Computed values

Task: estimate the r2SCAN result for lanthanum sesquioxide (R-3c).
Answer: E_f -3.63 eV/atom
As measured, La2O3 (P-3m1) has a formation enthalpy of -1794.1 kJ/mol (298 K).